Computed values

When a dilute Co solute in Hf2MoC3 [P-3m1] is calculated with LDA, the cobalt heat of solution is 1.41 eV, the solution energy of Co referenced to its chemical potential at saturation is 1.57 eV and the change in crystal volume on incorporating a single cobalt impurity is 8.3 Å^3.